Computed values

Compound; Theory; Remark; Result
single selenium atom on a suspended single-layer 1H-WS2 membrane with one sulfur atom missing from its upper side; RPBE-D3(0) on r2SCAN+rVV10 geometries; "r2SCAN+rVV10 missed the one such barrier measured; bonds of the sheet break open; the guest pulls one of the sheet's atoms from its place; partly strain, at r2SCAN+rVV10's lattice constant"; relative energy of the penetration transition state, pristine-sheet adatom reference 4.50 eV
single Ir atom on freestanding 1T-PtSe2 monolayer with two Se vacancies at nearest sites on opposite faces; RPBE on r2SCAN+rVV10 geometries; "the same calculation in r2SCAN+rVV10 missed its lab check; a lower state that displaces an atom of the sheet isn't counted"; ΔE at the most stable site, relative to an adatom on the defect-free sheet -1.74 eV